Computed values

Calculations on NiPtO4 in I41md with r2SCAN+U yield a bulk modulus of 195 GPa. Calculations on the thallium silver sulfide TlAgS in Pnma, #62 with r²SCAN yield a bulk modulus of 34 GPa. With r²SCAN, we obtain for the magnesium aluminum oxide Mg5Al6O14 in P-1, #2 a bulk modulus of 185 GPa. Calculations on intermetallic Mo4Ga3Al17 in R32, #155 with r²SCAN yield a bulk modulus of 131 GPa. Calculations on Rh4Pd6CdSi5 in Pm with GGA-PBEsol yield a bulk modulus of 183 GPa. Calculations on the copper telluride CuTe2 in Pa-3, #205 with LDA yield a bulk modulus of 75 GPa. With r2SCAN+U, we obtain for VP2O7 in Fdd2 a bulk modulus of 50 GPa. Calculations on the cadmium iodide CdI in R3m, #160 with r2SCAN+rVV10 yield a bulk modulus of 16 GPa. With r²SCAN, we obtain for Nb4Ti5Al2Li4O25 in Cmc21, #36 a bulk modulus of 148 GPa. With r²SCAN, we obtain for SnBrF in Pna21 a bulk modulus of 12 GPa. With r²SCAN, we obtain for the beryllium cobalt sulfide Be3CoS4 in P-43m, #215 a bulk modulus of 91 GPa. Calculations on the molybdenum oxide MoO3 in Pc, #7 with r2SCAN+U yield a bulk modulus of 35 GPa. With r2SCAN+rVV10, we obtain for the tungsten aluminum boride W4Al3B4 in P42/nmc, #137 a bulk modulus of 262 GPa. Calculations on the mercury iron oxide Hg3FeO6 in P-1, #2 with r²SCAN yield a bulk modulus of 58 GPa. With r²SCAN, we obtain for LiMgScWN4 in Pc a bulk modulus of 114 GPa. Calculations on zincblende GaAs in F-43m, #216 with r²SCAN yield a bulk modulus of 72 GPa. In experiments on it, the bulk modulus is 74.66 GPa (298 K, isothermal). Calculations on the praseodymium vanadium oxide PrVO4 in I41/a, #88 with r2SCAN+U yield a bulk modulus of 143 GPa. With r²SCAN, we obtain for intermetallic MnFeCo2 in Fm-3m, #225 a bulk modulus of 200 GPa. With r2SCAN+U, we obtain for the niobium vanadium oxide NbVO4 in P-421m, #113 a bulk modulus of 217 GPa. With r2SCAN+rVV10, we obtain for the titanium tungsten molybdenum oxide TiWMoO8 in P21, #4 a bulk modulus of 97 GPa. With r2SCAN+rVV10, we obtain for In2Al3Sb5 in C2221 a bulk modulus of 53 GPa. Calculations on CoAlB2O6 in R32, #155 with r²SCAN yield a bulk modulus of 234 GPa. Calculations on MnGe(BO3)2 in P312 with r2SCAN+U yield a bulk modulus of 168 GPa. With r²SCAN, we obtain for HfGeI6 in R3 a bulk modulus of 9 GPa.